Within RPBE//rev-vdW-DF2, OH on O/Mo(110) at an O precoverage of 6.2 atoms/nm² (1.12 nm² cell) (remark: the same calculation in rev-vdW-DF2 missed its lab check on clean surfaces) is found to have a formation energy ΔE_f with respect to gaseous H2O and H2 of -0.73 eV and a change in adsorption energy relative to the clean surface (positive = weaker binding) of 0.15 eV.
Within r2SCAN with semicore states, an O atom (bonded to 1 In and 3 Zn at 1.92 to 2.22 Å) in glassy InGaZnO4 (defect-free, quenched sample 8) (remark: such values missed their lab check; a learned potential made the glass; the sign means little, as η is near 1) is found to have an oxygen-17 quadrupolar coupling C_Q of -2.50 MHz.
Si-Si scission by OH⁻(aq) (Si model cluster: SiHF2-SiH3) (3 further explicit waters, etchant at 1 mol/L, an alternative to the lowest path found, associative path) was studied in ωB97M-V/C-PCM//B3LYP-D4 (remark: this method missed its lab check; rough, as a constrained structure stands in for a saddle), where its Gibbs energy of activation at 25 °C taken as the largest increase from the reactants or any preceding minimum equals 47.2 kJ mol⁻¹.
Within HSE06 ΔSCF on r2SCAN+rVV10 geometries, a C atom (bonded to H and 2 C; one of 5 alike) of intact adsorbed aniline on amorphous Al2O3 with a surface OH density of 7.2 nm⁻² (coverage 0.90 per nm²) (remark: one small patch, and a learned potential made the glass; the surface is metastable, as it has a lower form) is found to have a binding energy E_b of the carbon 1s level with respect to the vacuum level of the surface without adsorbates (calibrated to one measured line) of 290.27 eV.